1. CaLi$_2$S$_2$ (P-3m1): rev-vdW-DF2 (remark: without LO-TO splitting) highest Γ-point phonon frequency 388 cm⁻¹
2. Cd$_3$Zn$_2$SSe$_4$ (R3m): DFT-PBEsol formation energy -0.6 eV/atom